Calculated properties

We ran r²SCAN+rVV10 on the etch step *GaCl2 + HF(g) → *GaCl2-F + H (on 1 N) (HF splitting its H-F bond) on GaN(0001), with three Cl for every four top Ga atoms (surface unit cell of 1.05 nm²) (remark: the polar slab has an unscreened field) and found that its change in zero-point energy on adsorption, before reaction is 0.06 eV.
We ran scalar-relativistic r²SCAN on an isolated neutral He–Re atom pair (lowest electronic state found, relative to the separated-atom limit) (remark: not checked against measurements) and found that its interaction energy ΔE_int at 0.1 Å is 9246.4 eV, its interaction energy ΔE_int at 0.125 Å is 6319.8 eV, its interaction energy ΔE_int at 0.15 Å is 4515.1 eV, its interaction energy ΔE_int at 0.2 Å is 2501.7 eV, its interaction energy ΔE_int at 0.25 Å is 1518.6 eV and its interaction energy ΔE_int at 0.3 Å is 992.5 eV.
When La2Rh2In (space group P4/mbm) (r2SCAN structure) is calculated with PBEsol + Boltzmann transport with a constant mean free path (remark: the same calculation in r2SCAN missed its lab check), the Hall carrier concentration n_H at 295 K (from the magnitude of the mean R_H) is 1.56 ×10²² cm⁻³ and the ratio of Hall mobility to mean free path (in nm) at 295 K is 1.70 cm²/(V s).
We ran LAK ΔSCF on r²SCAN geometries on an O atom (bonded to 2 Al at 1.78 to 1.80 Å and 1 Ti at 2.03 Å; 3.0 Å from the defect's centre; 2.1 Å into the amorphous Al2O3 from the electrode's outer plane) at an N vacancy (in the electrode's outer plane) in a stack of TiN(001)–amorphous Al2O3–TiN(001) junction with O added at an areal density of 5.2 nm⁻² (remark: atoms' shifts narrowly missed their lab check; one small model of the interface; the stack has a lower, rebuilt form; includes a wider rearrangement of the stack; atoms move off their sites; the shift's zero is unsure by a few tenths of an eV) and found that its O 1s binding energy minus its average over sites 3 to 5.5 Å from the metal in amorphous Al2O3 without the defect is 0.44 eV.
When nitrogen incorporated in place of oxygen in an amorphous oxide of In, Ga and Zn in the atomic ratio 2:3:1 (site: O, original bonds: O–Ga 1.84 Å, O–Ga 1.87 Å, O–In 2.07 Å) is calculated with HSE06 (relaxed in HSE06) (remark: a learned potential made the glass; not checked against measurements, and a related check on crystals missed; the RPA puts such levels lower in energy; one site in one model; the glass itself moved as HSE06 relaxed it), the transition level (-/+) below E_c is 1.42 eV.
We ran binary-encounter-Bethe (BEB) theory on Hartree-Fock orbitals with an ωB97M-V threshold on gaseous VMe (name: methylvanadium) (remark: not checked against measurements; Hartree-Fock's electronic state may differ from DFT's) and found that its electron-impact ionization rate constant (Maxwellian EEDF, T_e = 2 eV) is 1e-15 m³/s, its electron-impact ionization rate constant (Maxwellian EEDF, T_e = 3 eV) is 4.7e-15 m³/s, its electron-impact ionization rate constant (Maxwellian EEDF, T_e = 5 eV) is 1.9e-14 m³/s and its electron-impact ionization rate constant (Maxwellian EEDF, T_e = 10 eV) is 7.2e-14 m³/s.
We ran PBE0-D3(BJ)/SMD//B3LYP-D4 with no outer waters on the aqueous conversion of [Sn(C5H7O2)(OH)3(H2O)] (distorted octahedral, singlet, ligand bound by 2 carbonyl O) to [Sn(C5H7O2)(OH)3] (trigonal bipyramidal, singlet, ligand bound by 2 carbonyl O) (balanced by liquid water; ligand, in any protonation state: acetylacetonate) (remark: not checked against measurements) and found that its standard Gibbs energy change (ΔG°, 25 °C) is 10.8 kJ/mol.
We ran DFT-PBEsol on the band of the antisymmetric N-H stretch of weakly hydrogen-bonded NH2 bonded to Si (5 modes per cell) at the reacting site before the step N-H* + Hf(NEtMe)4 → N-Hf(NEtMe)3* + HNEtMe on β-Si3N4(0001) (NH2: 6.0 nm⁻², NH: 6.0 nm⁻²) (1.5 nm² supercell) (remark: not checked against measurements; rough, from few k-points) and found that its IR intensity per cell summed over both in-plane directions is 180 km/mol.
We ran DFT-r2SCAN on Zn at the Σ5 symmetric tilt grain boundary on the (210) plane with [001] tilt axis in fcc Cu (area per solute atom of 0.86 nm²) (remark: not checked against measurements) and found that its free-surface segregation energy, ΔE_seg^FS, relative to substitutional solute in bulk Cu, for the lowest-energy site on either fracture surface (negative = segregation favored) is -0.34 eV.
We ran DFT-r2SCAN on polar orthorhombic (Pca21) ZrO2 with Sc on 6.25% of the cation sites and F on 3.12% of the anion sites (stress-free, one quasi-random Zr30Sc2O62F2 cell, lowest unconstrained path found for polarization reversal in 32 formula units) (remark: not checked against measurements) and found that its polarisation switching barrier is 49.7 meV per formula unit.
When the gas-phase dissociation Si(NMe2)(OMe) → Si(OMe) + NMe2 is calculated with B2GP-PLYP-D3(BJ)//ωB97X-D3(BJ) (remark: not checked against measurements), the bond dissociation energy at 0 K is 3.95 eV.
When an O atom (neighbours Ga at 1.86 Å (which has 4 O), Zn at 1.91 Å (4 O), Zn at 2.10 Å (5 O), Ga at 2.29 Å (5 O); 2.37 Å from the defect) at an O vacancy (charge +2; the missing O was bonded to 2 In, 1 Ga and 1 Zn; nearest metals Ga at 2.2 Å, Zn at 2.4 Å, In at 2.4 Å, In at 3.0 Å and Zn at 3.4 Å) in InGaZnO4 with an amorphous structure is calculated with HSE06 on r²SCAN geometries (remark: such values missed their lab check; a learned potential made the glass), the ¹⁷O quadrupole coupling constant (C_Q) is -3.27 MHz and the asymmetry parameter of the nuclear quadrupole interaction is 0.46.